Computed values

WRuIrPt [Pmm2] by MACE-MPA-0 (machine-learned potential) (remark: without LO-TO splitting) => top zone-centre optical mode 172 cm^-1